When TaWS3Te in P3m1 is calculated with rev-vdW-DF2, the lattice constant a is 3.336 Å and the lattice parameter c is 12.61 Å.
We ran PBEsol on Ta₂NbC₃ in Immm, #71 and found that its lattice constant a is 3.144 Å, its lattice parameter b is 4.437 Å, its lattice parameter c is 9.433 Å, its density ρ is 12.39 g cm⁻³, its ⟨dNN⟩ is 2.217 Å and its minimum atomic pair distance r_min is 2.215 Å.
When potassium-site rubidium in AgK2LiS2 in P-4m2, No. 115 (1 out of 8) is calculated with PBE, the lattice constant a is 4.379 Å, the lattice parameter c is 7.393 Å, the average distance from the dopant site to its 9 nearest neighbors is 3.361 Å and the lattice volume change on a per-atom basis is 1.225 %.
When an Al_Ti center in 1T-TiSe₂ (1 out of 9) is calculated with PBE+D3(BJ), the lattice constant a is 3.502 Å, the lattice parameter c is 5.832 Å, the average distance from the dopant site to its 6 nearest neighbors is 2.537 Å and the lattice volume change on a per-atom basis is 0.998 %.